{"formula": "CdZnS2", "sg": "R3m", "case": "(11-20) surface, 3.9 Å film", "xc": "GLLB-SC", "calculated band gap [eV]": 4.26}
{"formula": "ordered Ga₀.₅Al₁.₅O₃", "sg": "P1", "case": "silicon on the aluminum site (site 2 of 3), site fraction 1/9", "xc": "GGA-PBEsol", "remark": "doubtful: it relaxed to a cell whose proportions differ from the given one's by over 8%", "substitution energy [eV]": 3.48}
{"formula": "FePt₃", "sg": "Pmmm", "xc": "LDA", "magnetic moment [μB per atom]": 0.89, "measured": "FePt3 (disordered, Fm-3m): saturation moment per atom 1 μB (disordered by plastic deformation, 24.9 at.% Fe)"}
{"formula": "WC-type niobium nitride(112̄0)", "case": "slab thickness = 5.8 Å", "xc": "GGA-PBEsol", "work function [eV]": 3.71, "measured": "NbN (phase not stated): work function 3.92 eV"}
{"formula": "ordered Hf₂Ge₀.₅Si₀.₅N₄", "sg": "C2/m", "xc": "GGA-PBEsol", "density [g/cm³]": 9.338, "mean distance to the nearest neighbour [Å]": 1.993, "lattice constant a [Å]": 10.61, "lattice constant b [Å]": 6.287, "lattice constant c [Å]": 5.947, "β of the conventional cell [°]": 123.8}
{"formula": "Pb₂F₂ClBr", "sg": "P4mm", "case": "oxygen on the chlorine site, site fraction 1/4", "xc": "RPBE", "net spin moment of the cell [μB]": 1, "largest spin moment on one atom [μB]": 0.342}
{"formula": "ZrSiTe", "sg": "P4/nmm", "xc": "GGA-PBE", "calculated gap between filled and empty levels [eV]": 0.000}
{"formula": "CsCNS(100)", "sg": "Pnma", "case": "slab thickness = 4.0 Å", "xc": "PBE0@PBE", "calculated band gap [eV]": 5.97}